{"compound": "alpha-quartz SiO2", "space_group": "P3221", "system": "Zr on Si's site next to Zr on Si's site, charge -1, spin 1/2, about C1 symmetry, nucleus: Zr with 4 O at 1.97 to 1.99 Å, part of the defect and with the most spin", "method": "r²SCAN on HSE06 geometries", "remark": "hardly checked against measurements for such a metal; a lower, rearranged state exists; the orbital term is left out, and may be large; the isotropic part lacks core polarization; in a test radical the isotropic part was over 25% off the all-electron value", "axial hyperfine parameter b of ⁹¹Zr (defined by A∥ = a + 2b) [MHz]": -11.4}